{"compound": "K4NaCl5", "space_group": "Immm", "system": "(010) slab, 9.2 Å film", "method": "PBEsol", "electron affinity χ [eV]": 1.31}
{"compound": "HfC", "system": "(001)-oriented slab, about 12 Å thick", "method": "r²SCAN", "vacuum work function [eV]": 4.18}
{"compound": "Ga2Se3", "system": "(010)-oriented slab, about 12 Å thick, with Te for the outermost Se", "method": "HSE06@PBE", "electron affinity χ [eV]": 3.73}
{"compound": "Zn2STe", "space_group": "P3m1", "system": "neutral H interstitial (H_i), 36-atom cell, from the pure elements", "method": "r²SCAN", "remark": "doubtful: it includes the strain energy of another functional's geometry", "ΔEf [eV]": 1.77}
{"compound": "ZnHgSTe", "space_group": "P3m1", "method": "r²SCAN", "unit-cell edge length a [angstrom]": 4.257, "c [angstrom]": 6.945, "ρ_calc [g/cm³]": 6.483, "mean nearest-neighbor separation [angstrom]": 2.470, "min. internuclear distance [angstrom]": 2.318}
{"compound": "CaTiO2Te", "space_group": "P3m1", "system": "(11-20) slab, 7.3 Å film", "method": "PBE", "surface energy σ [J/m²]": 0.23}
{"compound": "BaNi2P4", "space_group": "I4/mmm", "system": "neutral Ni vacancy (V_Ni), 28-atom cell", "method": "PBEsol", "mean outward NN displacement Δr around the defect [angstrom]": 0.047, "max. displacement of host atoms [angstrom]": 0.122}
{"compound": "Mo2Re", "space_group": "Fmmm", "system": "(100) slab, 7.8 Å film", "method": "PBEsol", "mean nearest-neighbor separation [angstrom]": 2.563, "slab thickness between the outermost nuclei [angstrom]": 6.040, "min. internuclear distance [angstrom]": 2.477}
{"compound": "Mg5Al3", "space_group": "Amm2", "method": "LDA", "remark": "doubtful: it includes the strain energy of another functional's geometry", "alloy formation energy referenced to the P63/mmc phases of magnesium and aluminum [meV/atom]": 0.667}
{"compound": "InGaS2", "space_group": "R3m", "method": "LDA", "volume per atom [A^3/atom]": 22.6}
{"compound": "BAs", "system": "Ge incorporated on the As sublattice (Ge_As) in a sheet, 1 in 16", "method": "PBEsol", "vacuum work function [eV]": 5.00}
{"compound": "MnP-type ZrTe", "space_group": "Pnma", "system": "(100) surface, 11.1 Å film", "method": "PBE", "surface energy σ [J/m²]": 1.26}